Relaxed structures from a DFT study of Ta on Sb's site in BiSbTe3 (P2/m)

They can include metastable forms and reference structures, such as a clean host or a free molecule. Learned potentials proposed many of the starting structures, and made any amorphous part.

A periodic cell (Bi10Sb9TaTe30, charge +2), relaxed in r2SCAN+rVV10 with forces of up to 0.16 eV/Å left:
50
Lattice="-7.5259 8.6777 0.0044 5.0161 4.3389 10.3884 2.5098 8.6777 -10.3928" pbc="T T T"
Sb 1.286 10.854 -8.414
Bi -2.521 13.001 -8.413
Te 0.093 8.706 -6.681
Te 0.098 13.033 -6.714
Te 3.709 10.851 -6.634
Te -3.831 15.194 -6.627
Te -1.21 6.489 -3.796
Te -1.199 15.195 -3.751
Te -5.097 13.034 -3.664
Te -1.001 10.866 -3.559
Te 2.323 8.851 -3.538
Te 2.365 12.839 -3.524
Bi 5.081 12.998 -2.059
Bi -2.488 17.364 -2.051
Sb 1.179 6.482 -1.999
Bi -2.53 8.622 -2.035
Sb -6.272 10.824 -2.013
Bi -2.515 13.07 -1.981
Sb 1.251 15.185 -1.984
Ta 1.233 10.84 -1.899
Te 0.097 8.852 -0.169
Te 3.56 10.853 -0.177
Te 0.008 4.345 -0.05
Te 0.13 12.856 -0.149
Te 0.01 17.344 -0.057
Te -3.752 6.52 -0.037
Te 3.746 6.509 -0.025
Te -3.752 10.833 -0.012
Te 3.767 15.182 -0.011
Te 0.007 21.67 -0.006
Bi 2.487 4.337 2.002
Sb -1.243 6.479 2.03
Bi -5.018 8.71 2.016
Bi 2.485 8.694 2.049
Sb -1.237 10.851 1.992
Sb -1.27 15.211 2.004
Sb 6.35 10.903 2.059
Bi 2.494 13.02 2.056
Te 5.109 8.624 3.677
Te -2.405 8.679 3.67
Te -2.417 12.985 3.662
Te 1.211 15.195 3.733
Te 1.218 6.502 3.755
Te 1.209 10.835 3.777
Te 3.821 6.481 6.597
Te -3.703 10.842 6.607
Te -0.094 8.659 6.688
Te -0.062 13.026 6.674
Bi 2.508 8.637 8.333
Sb -1.262 10.823 8.373

A periodic cell (Bi10Sb9TaTe30, atomic moments summing to 1.3 μB), relaxed in r2SCAN+rVV10:
50
Lattice="-7.5259 8.6777 0.0044 5.0161 4.3389 10.3884 2.5098 8.6777 -10.3928" pbc="T T T"
Sb 1.293 10.887 -8.426
Bi -2.547 13.015 -8.43
Te 0.086 8.679 -6.677
Te 0.092 13.026 -6.738
Te 3.726 10.854 -6.634
Te -3.845 15.198 -6.641
Te -1.206 6.494 -3.802
Te -1.2 15.184 -3.764
Te -5.09 13.038 -3.681
Te -1.047 10.868 -3.555
Te 2.323 8.833 -3.53
Te 2.361 12.867 -3.498
Bi -2.503 8.649 -2.073
Bi 5.057 12.988 -2.075
Bi -2.513 17.349 -2.062
Sb 1.222 6.485 -2.035
Sb -6.266 10.83 -1.985
Bi -2.494 13.046 -2.011
Sb 1.255 15.177 -2.007
Ta 1.243 10.839 -1.918
Te 0.087 8.838 -0.138
Te 3.588 10.855 -0.134
Te 0.105 12.856 -0.118
Te -0.006 4.313 -0.011
Te -3.764 6.509 -0.019
Te 3.739 6.52 0.002
Te -3.755 10.833 -0.009
Te 3.767 15.186 -0.005
Te -0.004 17.354 -0.007
Bi 2.505 4.351 2.019
Sb -1.248 6.498 2.049
Bi -5.028 8.704 2.019
Bi 2.5 8.689 2.007
Sb -1.207 10.852 1.957
Sb 6.318 10.886 2.044
Bi 2.533 13.024 2.036
Sb -1.247 15.195 2.004
Te 1.217 6.506 3.746
Te 5.12 8.621 3.669
Te -2.417 8.652 3.673
Te 1.211 10.855 3.746
Te -2.415 12.998 3.666
Te 1.206 15.187 3.721
Te 3.817 6.491 6.614
Te -3.716 10.83 6.609
Te -0.091 8.67 6.698
Te -0.076 13.025 6.69
Bi 2.524 8.652 8.343
Sb -1.26 10.82 8.4
Te -2.504 13.004 10.388

A periodic cell (Bi10Sb9TaTe30, charge +1, atomic moments summing to 0.7 μB), relaxed in r2SCAN+rVV10 with forces of up to 0.17 eV/Å left:
50
Lattice="-7.5259 8.6777 0.0044 5.0161 4.3389 10.3884 2.5098 8.6777 -10.3928" pbc="T T T"
Te -5.004 17.339 -10.387
Sb 1.288 10.854 -8.411
Bi -2.509 13.011 -8.432
Te 0.086 8.688 -6.678
Te 0.1 13.03 -6.713
Te 3.711 10.85 -6.625
Te -3.822 15.192 -6.636
Te -1.203 6.492 -3.806
Te -1.205 15.201 -3.75
Te -5.092 13.04 -3.671
Te 2.313 8.833 -3.571
Te -1.035 10.86 -3.561
Te 2.383 12.854 -3.512
Bi -2.514 8.637 -2.073
Bi 5.085 12.998 -2.077
Sb 1.196 6.495 -2.001
Sb -6.271 10.828 -2.008
Bi -2.502 13.062 -1.989
Sb 1.244 15.181 -1.978
Bi -2.515 17.365 -2.042
Ta 1.248 10.843 -1.9
Te 0.085 8.838 -0.143
Te 3.581 10.867 -0.143
Te 0.117 12.872 -0.133
Te 0.001 4.326 -0.036
Te -3.763 6.509 -0.026
Te 3.74 6.515 -0.01
Te -3.749 10.831 -0.015
Te 3.772 15.185 -0.016
Te -0.009 17.336 -0.034
Bi 2.486 4.334 2.007
Sb -1.238 6.478 2.024
Bi -5.026 8.707 2.009
Bi 2.496 8.697 2.03
Sb -1.238 10.85 1.978
Sb 6.349 10.887 2.047
Sb -1.263 15.205 2.023
Bi 2.499 13.029 2.055
Te 5.122 8.626 3.683
Te -2.4 8.668 3.663
Te -2.426 12.981 3.675
Te 1.208 15.197 3.733
Te 1.21 6.496 3.754
Te 1.208 10.846 3.765
Te 3.819 6.493 6.591
Te -3.71 10.831 6.603
Te -0.093 8.666 6.687
Te -0.072 13.025 6.671
Bi 2.509 8.647 8.335
Sb -1.258 10.823 8.381

A periodic cell (Bi20Sb19TaTe60, charge +2), relaxed in r2SCAN+rVV10:
100
Lattice="10.0357 4.3389 -10.3972 -2.5098 13.0166 10.3928 12.5419 4.3389 10.384" pbc="T T T"
Te 7.599 4.341 -6.699
Te 11.223 6.526 -6.642
Te 13.884 6.528 -3.775
Te 6.529 6.514 -3.566
Te 9.867 4.544 -3.497
Te 9.868 8.504 -3.487
Bi 4.999 4.309 -2.016
Sb 16.315 6.519 -2.027
Bi 12.596 8.683 -2.033
Sb 8.745 10.898 -1.991
Ta 8.748 6.521 -1.891
Te 7.628 4.528 -0.177
Te 11.072 6.522 -0.172
Te 7.63 8.508 -0.167
Te 3.765 2.18 -0.037
Te 3.761 6.514 -0.013
Te 15.047 8.686 -0.022
Te 11.29 10.859 -0.006
Te 7.53 13.012 -0.025
Bi 10.03 4.345 2.032
Bi 2.476 4.354 2.01
Sb 6.28 6.521 2.002
Sb 13.843 6.521 2.031
Bi 2.47 8.671 2.016
Bi 10.034 8.694 2.035
Bi 17.576 8.72 1.994
Sb 6.27 10.891 2.027
Sb 13.819 10.866 1.964
Sb 21.344 10.878 1.995
Bi 10.034 13.03 1.998
Bi 17.558 13.03 2.026
Sb 6.291 15.23 1.979
Sb 13.825 15.167 1.963
Bi 9.993 17.36 2.016
Te 5.094 4.378 3.66
Te 1.175 6.509 3.75
Te 16.217 6.516 3.719
Te 5.088 8.664 3.667
Te 12.602 8.701 3.68
Te 8.725 10.859 3.742
Te 16.239 10.853 3.731
Te 5.079 13.002 3.667
Te 20.14 13.02 3.696
Te 12.62 13.054 3.67
Te 8.704 15.207 3.741
Te 16.241 15.211 3.734
Te 12.621 17.402 3.657
Te 8.716 6.526 3.753
Te 3.83 6.501 6.638
Te 11.349 6.518 6.613
Te 3.824 10.829 6.613
Te 11.358 10.865 6.615
Te 3.817 15.179 6.619
Te 11.352 15.209 6.623
Te 18.879 15.204 6.62
Te 7.465 4.35 6.68
Te -0.084 8.671 6.709
Te 7.459 8.679 6.678
Te 14.984 8.677 6.692
Te 7.443 13.034 6.699
Te 14.994 13.026 6.69
Te 14.988 17.365 6.67
Bi 10.039 4.356 8.339
Bi 10.047 8.699 8.328
Bi 2.504 13.006 8.326
Bi 10.072 17.376 8.346
Bi 17.564 17.385 8.328
Sb 6.277 6.513 8.377
Sb 13.769 6.514 8.37
Bi 2.515 8.683 8.356
Sb 6.253 10.84 8.375
Sb -1.273 10.873 8.388
Sb 13.782 10.857 8.387
Bi 10.036 13.027 8.35
Bi 17.553 13.059 8.356
Sb 6.226 15.159 8.398
Sb 13.783 15.202 8.372
Te 5.023 13.045 10.341
Te 12.538 4.344 10.38
Te 8.783 6.524 10.382
Te 5.023 8.693 10.385
Te 12.536 8.682 10.377
Te 1.258 10.864 10.381
Te 8.775 10.857 10.37
Te 12.535 13.023 10.375
Te 8.774 15.205 10.366
Te 16.304 15.182 10.357
Te 12.526 17.367 10.355
Te 16.302 19.53 10.369
Sb 11.294 10.852 12.383
Bi 7.524 13.021 12.389
Sb 3.756 15.164 12.41
Sb 11.289 15.175 12.355
Bi 15.022 17.35 12.377
Te 10.095 13.031 14.062
Te 6.213 15.211 14.125
Te 13.717 15.197 14.119
Te 10.082 17.362 14.065
Te 8.845 15.203 17.011
Te 12.456 17.354 17.061

A periodic cell (Bi20Sb19TaTe60, atomic moments summing to 1.3 μB), relaxed in r2SCAN+rVV10:
100
Lattice="10.0357 4.3389 -10.3972 -2.5098 13.0166 10.3928 12.5419 4.3389 10.384" pbc="T T T"
Te 7.595 4.35 -6.708
Te 11.22 6.519 -6.651
Te 13.865 6.511 -3.79
Te 6.512 6.519 -3.599
Te 9.877 4.512 -3.546
Te 9.871 8.513 -3.526
Bi 5.042 4.336 -2.047
Sb 16.297 6.504 -2.019
Bi 12.563 8.662 -2.04
Sb 8.769 10.86 -2.03
Ta 8.775 6.502 -1.903
Te 7.622 4.49 -0.159
Te 11.099 6.502 -0.154
Te 7.613 8.53 -0.15
Te 3.772 2.177 -0.035
Te 3.765 6.512 -0.021
Te 15.042 8.678 -0.031
Te 11.286 10.853 -0.016
Te 7.524 13.033 -0.009
Sb 6.297 6.515 1.946
Sb 13.836 15.196 1.934
Bi 2.492 4.344 2.005
Bi 10.025 4.341 2.012
Sb 13.847 6.519 2.021
Bi 2.49 8.672 2.015
Bi 10.02 8.682 1.997
Bi 17.577 8.698 2
Sb 6.275 10.875 2.018
Sb 13.811 10.862 1.975
Sb 21.335 10.851 1.993
Bi 10.035 13.027 2.013
Bi 17.556 13.022 2.025
Sb 6.301 15.179 1.952
Bi 10 17.363 2.005
Te 5.092 4.348 3.651
Te 1.184 6.505 3.741
Te 8.71 6.515 3.728
Te 16.222 6.509 3.714
Te 5.094 8.677 3.655
Te 12.607 8.68 3.664
Te 8.717 10.851 3.732
Te 16.24 10.853 3.728
Te 5.085 12.999 3.655
Te 12.617 13.03 3.663
Te 20.14 13.025 3.685
Te 8.707 15.209 3.733
Te 16.236 15.204 3.729
Te 12.618 17.391 3.652
Te 3.826 6.488 6.63
Te 11.355 6.505 6.609
Te 3.829 10.832 6.613
Te 11.362 10.847 6.605
Te 3.834 15.182 6.6
Te 11.356 15.182 6.594
Te 18.885 15.19 6.602
Te 7.456 4.336 6.681
Te -0.067 8.667 6.684
Te 7.459 8.674 6.68
Te 14.997 8.672 6.683
Te 7.463 13.023 6.665
Te 14.988 13.01 6.668
Te 14.991 17.353 6.678
Bi 10.041 4.34 8.335
Bi 2.516 8.674 8.349
Bi 10.053 8.69 8.327
Bi 2.525 13.015 8.332
Bi 10.046 13.021 8.334
Bi 17.567 13.026 8.315
Sb 6.276 15.183 8.33
Bi 10.046 17.347 8.299
Bi 17.578 17.356 8.34
Sb 6.267 6.505 8.38
Sb 13.786 6.51 8.364
Sb -1.267 10.846 8.385
Sb 13.792 10.849 8.371
Sb 6.258 10.851 8.372
Sb 13.791 15.19 8.371
Te 12.537 4.342 10.374
Te 8.779 6.515 10.375
Te 5.021 8.684 10.379
Te 12.541 8.677 10.366
Te 8.781 10.85 10.366
Te 1.256 10.854 10.372
Te 5.015 13.012 10.371
Te 12.541 13.014 10.363
Te 8.781 15.187 10.362
Te 16.302 15.188 10.373
Te 12.541 17.352 10.367
Te 16.297 19.529 10.36
Sb 11.295 15.177 12.346
Bi 15.018 17.325 12.348
Sb 11.3 10.843 12.371
Bi 7.521 13.015 12.383
Sb 3.756 15.164 12.403
Te 10.1 13.022 14.053
Te 6.214 15.201 14.119
Te 13.721 15.191 14.118
Te 10.083 17.354 14.052
Te 8.846 15.181 17.01
Te 12.472 17.348 17.065

A periodic cell (Bi20Sb19TaTe60, charge +1, atomic moments summing to 0.7 μB), relaxed in r2SCAN+rVV10:
100
Lattice="10.0357 4.3389 -10.3972 -2.5098 13.0166 10.3928 12.5419 4.3389 10.384" pbc="T T T"
Te 7.602 4.339 -6.7
Te 11.227 6.52 -6.651
Te 13.877 6.519 -3.778
Te 6.515 6.52 -3.582
Te 9.881 4.519 -3.512
Te 9.871 8.504 -3.502
Bi 5.021 4.333 -2.042
Sb 16.307 6.505 -2.017
Bi 12.581 8.667 -2.03
Sb 8.742 10.873 -1.978
Ta 8.762 6.513 -1.881
Te 7.627 4.516 -0.166
Te 11.094 6.512 -0.154
Te 7.612 8.516 -0.147
Te 3.773 2.179 -0.036
Te 3.764 6.515 -0.015
Te 15.047 8.684 -0.022
Te 11.292 10.857 -0.008
Te 7.534 13.012 -0.028
Bi 10.035 4.347 2.022
Bi 2.488 4.35 2.004
Sb 6.287 6.523 1.994
Sb 13.849 6.521 2.026
Bi 2.481 8.674 2.011
Bi 10.027 8.69 2.012
Bi 17.576 8.702 1.996
Sb 6.274 10.892 2.023
Sb 13.821 10.854 1.974
Sb 21.346 10.869 1.988
Bi 10.03 13.028 2.006
Bi 17.56 13.024 2.024
Sb 6.293 15.221 1.985
Sb 13.829 15.165 1.954
Bi 10.002 17.364 2.003
Te 5.097 4.37 3.66
Te 1.183 6.505 3.744
Te 8.719 6.523 3.744
Te 16.221 6.513 3.718
Te 5.093 8.665 3.664
Te 12.612 8.694 3.673
Te 16.248 10.849 3.729
Te 8.72 10.865 3.74
Te 5.087 13.003 3.665
Te 12.62 13.048 3.666
Te 20.144 13.017 3.689
Te 8.712 15.211 3.738
Te 16.242 15.205 3.731
Te 12.622 17.394 3.654
Te 3.829 6.489 6.638
Te 11.356 6.514 6.612
Te 3.83 10.829 6.615
Te 11.36 10.859 6.613
Te 3.828 15.184 6.614
Te 11.352 15.191 6.605
Te 18.883 15.193 6.614
Te 7.461 4.34 6.683
Te -0.082 8.661 6.712
Te 7.462 8.677 6.68
Te 14.993 8.677 6.686
Te 7.45 13.032 6.693
Te 14.986 13.013 6.674
Te 14.987 17.359 6.676
Bi 10.041 4.346 8.336
Bi 10.052 8.694 8.328
Bi 2.518 13.011 8.331
Bi 10.041 13.026 8.342
Bi 17.555 13.033 8.323
Bi 10.056 17.357 8.319
Bi 17.568 17.365 8.333
Sb 6.275 6.507 8.377
Sb 13.783 6.514 8.369
Bi 2.518 8.676 8.353
Sb 6.259 10.845 8.379
Sb -1.268 10.862 8.382
Sb 13.79 10.858 8.379
Sb 6.249 15.177 8.382
Sb 13.784 15.194 8.375
Te 12.54 4.341 10.375
Te 8.785 6.518 10.377
Te 5.026 8.689 10.381
Te 12.541 8.679 10.375
Te 1.26 10.858 10.373
Te 8.782 10.852 10.371
Te 5.026 13.037 10.35
Te 12.54 13.019 10.373
Te 8.783 15.199 10.37
Te 16.303 15.19 10.375
Te 12.544 17.361 10.376
Te 16.308 19.527 10.365
Sb 11.301 10.848 12.381
Bi 7.528 13.018 12.389
Sb 3.761 15.16 12.409
Sb 11.3 15.18 12.358
Bi 15.022 17.332 12.358
Te 10.1 13.025 14.062
Te 6.218 15.207 14.124
Te 13.723 15.191 14.125
Te 10.084 17.36 14.061
Te 8.844 15.192 17.01
Te 12.468 17.353 17.063

A periodic cell (Bi10Sb9TaTe30, charge +2), relaxed in HSE06:
50
Lattice="-7.5259 8.6777 0.0044 5.0161 4.3389 10.3884 2.5098 8.6777 -10.3928" pbc="T T T"
Sb 1.287 10.861 -8.425
Bi -2.52 12.999 -8.437
Te 0.108 13.051 -6.764
Te 0.095 8.706 -6.725
Te 3.705 10.853 -6.681
Te -3.837 15.19 -6.681
Te -1.199 6.487 -3.75
Te -1.193 15.198 -3.703
Te -5.11 13.03 -3.625
Te 2.311 8.865 -3.501
Te -0.983 10.855 -3.506
Te 2.357 12.822 -3.476
Bi 5.074 12.989 -2.05
Sb 1.185 6.483 -1.994
Bi -2.531 8.62 -2.029
Sb -6.272 10.819 -2.01
Bi -2.512 13.067 -1.972
Sb 1.249 15.176 -1.977
Bi -2.5 17.362 -2.041
Ta 1.236 10.835 -1.865
Te 0.106 8.863 -0.177
Te 3.542 10.85 -0.183
Te 0.137 12.839 -0.156
Te 0.013 4.353 -0.05
Te 0.018 17.334 -0.062
Te -3.749 6.524 -0.041
Te -3.752 10.832 -0.011
Te -3.769 15.182 -0.024
Te 3.761 15.188 -0.007
Te -0.001 21.673 0.001
Bi 2.491 4.341 1.985
Sb -1.239 6.487 2.031
Bi -5.014 8.717 1.998
Bi 2.485 8.697 2.035
Sb -1.241 10.855 1.992
Bi 2.494 13.023 2.045
Sb -1.281 15.214 2.005
Sb 6.351 10.911 2.051
Te 5.104 8.615 3.647
Te -2.399 8.686 3.641
Te -2.405 12.981 3.636
Te 1.223 6.514 3.707
Te 1.205 10.836 3.741
Te 1.2 15.194 3.679
Te 3.822 6.478 6.643
Te -0.105 8.66 6.725
Te -3.695 10.842 6.654
Te -0.07 13.022 6.705
Bi 2.505 8.636 8.346
Sb -1.257 10.816 8.384

A periodic cell (Bi10Sb9TaTe30, charge +1, net moment 1 μB), relaxed in HSE06:
50
Lattice="-7.5259 8.6777 0.0044 5.0161 4.3389 10.3884 2.5098 8.6777 -10.3928" pbc="T T T"
Te -5.009 17.344 -10.38
Bi -2.52 13.01 -8.456
Sb 1.294 10.86 -8.423
Te 0.107 13.049 -6.77
Te 0.091 8.687 -6.725
Te 3.717 10.85 -6.674
Te -3.833 15.191 -6.685
Te -1.192 6.492 -3.755
Te -1.199 15.2 -3.706
Te -5.111 13.034 -3.642
Te 2.31 8.848 -3.523
Te -1.017 10.854 -3.505
Te 2.356 12.839 -3.47
Bi -2.513 8.642 -2.068
Bi 5.064 12.984 -2.063
Sb 1.214 6.504 -1.997
Sb -6.271 10.826 -2.006
Bi -2.502 13.046 -1.998
Sb 1.242 15.17 -1.973
Bi -2.525 17.357 -2.032
Ta 1.252 10.836 -1.848
Te 0.124 12.85 -0.15
Te 0.093 8.854 -0.15
Te 3.565 10.857 -0.141
Te 0.009 4.334 -0.037
Te -3.763 6.508 -0.025
Te 3.75 6.51 -0.012
Te -3.753 10.83 -0.015
Te 3.77 15.188 -0.006
Te 0.005 17.331 -0.038
Bi 2.494 4.34 1.991
Sb -1.235 6.488 2.027
Bi -5.02 8.71 1.99
Bi 2.499 8.693 2.007
Sb -1.238 10.857 1.978
Sb 6.348 10.898 2.039
Bi 2.495 13.031 2.04
Sb -1.265 15.213 2.023
Te -2.394 8.681 3.634
Te -2.414 12.982 3.646
Te 1.215 6.508 3.703
Te 5.123 8.622 3.652
Te 1.203 10.842 3.72
Te 1.192 15.194 3.689
Te 3.815 6.482 6.644
Te -0.102 8.671 6.729
Te -3.709 10.832 6.652
Te -0.081 13.019 6.701
Bi 2.51 8.646 8.353
Sb -1.254 10.818 8.392

A periodic cell (Bi10Sb9TaTe30, net moment 2 μB), relaxed in HSE06:
50
Lattice="-7.5259 8.6777 0.0044 5.0161 4.3389 10.3884 2.5098 8.6777 -10.3928" pbc="T T T"
Bi -2.556 13.017 -8.451
Sb 1.296 10.892 -8.435
Te 0.103 13.043 -6.777
Te 0.083 8.673 -6.716
Te 3.723 10.859 -6.675
Te -3.852 15.196 -6.681
Te -1.201 6.495 -3.76
Te -5.094 13.036 -3.654
Te -1.196 15.184 -3.725
Te 2.338 8.821 -3.5
Te -1.053 10.858 -3.528
Te 2.366 12.872 -3.475
Bi -2.5 8.645 -2.056
Bi 5.059 12.983 -2.056
Sb 1.229 6.492 -2.034
Sb -6.271 10.827 -1.985
Bi -2.483 13.036 -2.007
Sb 1.247 15.167 -2.003
Bi -2.513 17.34 -2.049
Ta 1.241 10.84 -1.879
Te 0.093 8.838 -0.124
Te 3.585 10.845 -0.13
Te 0.098 12.85 -0.112
Te -0.005 4.305 -0.009
Te -3.767 6.507 -0.019
Te 3.74 6.52 0
Te -7.516 8.668 0.003
Te -3.76 10.832 -0.014
Te 3.768 15.193 -0.004
Te -0.002 17.358 -0.004
Sb -1.207 10.86 1.949
Bi 2.508 4.355 2.004
Sb -1.246 6.503 2.046
Bi -5.024 8.71 2.003
Bi 2.502 8.686 1.993
Sb 6.321 10.889 2.037
Bi 2.526 13.027 2.02
Sb -1.253 15.208 2.004
Te 5.121 8.62 3.638
Te -2.415 8.65 3.642
Te -2.411 13.011 3.634
Te 1.214 6.515 3.705
Te 1.206 10.855 3.702
Te 1.19 15.193 3.677
Te 3.812 6.489 6.656
Te -0.091 8.664 6.731
Te -3.716 10.828 6.656
Te -0.081 13.019 6.723
Bi 2.531 8.652 8.36
Sb -1.26 10.812 8.409

A periodic cell (Bi10Sb9TaTe30, charge +2), relaxed in DD-RSH-CAM:
50
Lattice="-7.5259 8.6777 0.0044 5.0161 4.3389 10.3884 2.5098 8.6777 -10.3928" pbc="T T T"
Sb 1.285 10.859 -8.417
Bi -2.517 13.003 -8.419
Te 0.093 8.706 -6.697
Te 0.107 13.044 -6.736
Te 3.708 10.852 -6.649
Te -3.829 15.188 -6.646
Te -1.203 6.489 -3.782
Te -5.11 13.032 -3.652
Te -1.195 15.198 -3.734
Te 2.304 8.865 -3.522
Te -0.983 10.857 -3.528
Te 2.357 12.821 -3.496
Bi 5.074 12.993 -2.062
Bi -2.501 17.362 -2.053
Sb 1.185 6.488 -2
Bi -2.531 8.621 -2.041
Sb -6.274 10.822 -2.015
Bi -2.512 13.065 -1.986
Sb 1.25 15.176 -1.984
Ta 1.236 10.838 -1.875
Te 0.1 8.86 -0.178
Te 3.547 10.853 -0.188
Te 0.137 12.844 -0.156
Te 0.011 4.351 -0.051
Te 0.015 17.335 -0.062
Te -3.749 6.523 -0.04
Te 3.753 6.506 -0.028
Te -3.752 10.832 -0.013
Te 3.763 15.186 -0.007
Te 0.001 21.67 -0.001
Bi 2.494 4.34 1.999
Sb -1.238 6.485 2.036
Bi -5.015 8.713 2.013
Bi 2.489 8.697 2.046
Sb -1.239 10.852 1.996
Sb -1.281 15.211 2.008
Sb 6.35 10.905 2.062
Bi 2.496 13.02 2.057
Te 1.23 6.515 3.734
Te 5.104 8.617 3.674
Te -2.397 8.682 3.663
Te -2.406 12.979 3.66
Te 1.199 15.193 3.704
Te 1.208 10.834 3.771
Te 3.819 6.481 6.61
Te -3.699 10.842 6.624
Te -0.106 8.662 6.7
Te -0.072 13.026 6.681
Bi 2.504 8.637 8.333
Sb -1.258 10.82 8.378

A periodic cell (Bi10Sb9TaTe30, charge +1, net moment 1 μB), relaxed in DD-RSH-CAM:
50
Lattice="-7.5259 8.6777 0.0044 5.0161 4.3389 10.3884 2.5098 8.6777 -10.3928" pbc="T T T"
Te -5.008 17.341 -10.384
Sb 1.291 10.859 -8.414
Bi -2.517 13.012 -8.437
Te 0.091 8.686 -6.697
Te 0.107 13.041 -6.742
Te -3.826 15.188 -6.652
Te 3.718 10.849 -6.642
Te -1.197 6.494 -3.788
Te -5.11 13.037 -3.669
Te -1.202 15.202 -3.737
Te 2.301 8.849 -3.545
Te -1.012 10.857 -3.527
Te 2.355 12.837 -3.487
Bi -2.515 8.641 -2.079
Bi 5.066 12.988 -2.074
Sb 1.211 6.505 -2.003
Sb -6.272 10.829 -2.012
Bi -2.503 13.048 -2.01
Sb 1.243 15.172 -1.979
Bi -2.526 17.358 -2.044
Ta 1.251 10.836 -1.863
Te 0.088 8.85 -0.152
Te 3.569 10.863 -0.145
Te 0.125 12.854 -0.15
Te 0.007 4.333 -0.038
Te -3.76 6.511 -0.026
Te 3.747 6.511 -0.012
Te -3.752 10.83 -0.017
Te 3.771 15.186 -0.007
Te 0.001 17.331 -0.038
Bi 2.495 4.339 2.005
Sb -1.233 6.487 2.03
Bi -5.02 8.707 2.006
Bi 2.505 8.694 2.02
Sb -1.236 10.855 1.981
Sb 6.346 10.892 2.047
Sb -1.266 15.208 2.025
Bi 2.498 13.03 2.052
Te 1.223 6.509 3.73
Te 5.123 8.623 3.679
Te -2.391 8.677 3.656
Te 1.207 10.84 3.75
Te -2.413 12.979 3.67
Te 1.192 15.195 3.714
Te 3.812 6.484 6.61
Te -3.712 10.832 6.623
Te -0.103 8.672 6.705
Te -0.084 13.023 6.677
Bi 2.509 8.647 8.34
Sb -1.257 10.82 8.387

A periodic cell (Bi10Sb9TaTe30, net moment 2 μB), relaxed in DD-RSH-CAM:
50
Lattice="-7.5259 8.6777 0.0044 5.0161 4.3389 10.3884 2.5098 8.6777 -10.3928" pbc="T T T"
Sb 1.295 10.889 -8.429
Bi -2.552 13.019 -8.436
Te 0.086 8.676 -6.686
Te 0.1 13.037 -6.75
Te 3.725 10.858 -6.64
Te -3.847 15.194 -6.648
Te -1.206 6.495 -3.795
Te -1.199 15.187 -3.758
Te -5.096 13.04 -3.68
Te 2.328 8.831 -3.52
Te -1.044 10.858 -3.548
Te 2.363 12.863 -3.49
Bi -2.503 8.645 -2.067
Bi 5.059 12.987 -2.067
Bi -2.513 17.342 -2.058
Sb 1.224 6.494 -2.036
Sb -6.272 10.829 -1.989
Bi -2.485 13.038 -2.016
Sb 1.247 15.168 -2.006
Ta 1.238 10.841 -1.889
Te 0.09 8.838 -0.131
Te 3.587 10.849 -0.137
Te 0.1 12.851 -0.115
Te -0.004 4.309 -0.013
Te -3.765 6.508 -0.02
Te 3.74 6.519 0
Te -3.758 10.832 -0.014
Te 3.767 15.192 -0.004
Te -0.004 17.353 -0.007
Bi 2.507 4.354 2.016
Sb -1.243 6.501 2.047
Bi -5.025 8.706 2.015
Bi 2.506 8.687 2.003
Sb -1.205 10.857 1.953
Sb 6.319 10.884 2.041
Bi 2.527 13.025 2.029
Sb -1.251 15.201 2.003
Te 1.222 6.515 3.736
Te 5.122 8.618 3.667
Te -2.413 8.651 3.666
Te 1.211 10.853 3.736
Te -2.409 13.004 3.662
Te 1.192 15.193 3.705
Te 3.809 6.491 6.621
Te -3.719 10.829 6.623
Te -0.093 8.667 6.706
Te -0.082 13.023 6.695
Bi 2.528 8.653 8.349
Sb -1.262 10.816 8.405
Te -2.501 13.005 10.39
